Calculated properties

Calculations on WMoO6 (space group P-1) with r2SCAN+U yield a static dielectric constant κ of 29.0.

With DFT-r2SCAN, we obtain for orthorhombic BeMgO$_{4}$Si (space group Pnma) a static dielectric constant κ of 7.9.

Calculations on hexagonal BGeLiO$_{3}$ (space group P6$_{3}$) with DFT-HSE06 yield a static dielectric constant κ of 4.9.

When BaTa2O6 (phase not stated) is measured, the static permittivity is 22 (film). Calculations on monoclinic barium metatantalate (space group C2/m) with r2SCANh yield a static dielectric constant κ of 13.1.

With PBE0, we obtain for tetragonal caesium perrhenate (space group I4$_{1}$/a) a static dielectric constant κ of 5.4.

With HSE06+D3, we obtain for monoclinic BiOSbSe$_{2}$ (space group C2/m) a static dielectric constant κ of 35.3.

Calculations on monoclinic LaN$_{2}$O$_{4}$SrTaZr (space group P2$_{1}$) with DFT-HSE06 yield a static dielectric constant κ of 57.6.

Calculations on CdGaAlSiAs4 (space group P-421m) with r2SCANh yield a static dielectric constant κ of 12.0.

With r2SCANh, we obtain for orthorhombic HI$_{2}$K (space group Immm) a static dielectric constant κ of 26.0.

Calculations on Ca2RhVO6 (space group P21/c) with r2SCANh yield a static dielectric constant κ of 58.7.

When Bi2Ti2O7 (Fd-3m) is measured, the static permittivity is 104. Calculations on trigonal bismuth pyrotitanate (space group P3$_{2}$) with r2SCANh yield a static dielectric constant κ of 114.3.

With r2SCAN+rVV10, we obtain for cubic ordered GaSb$_{0.25}$As$_{0.75}$ (space group P$\bar{4}$3m) a static dielectric constant κ of 14.8.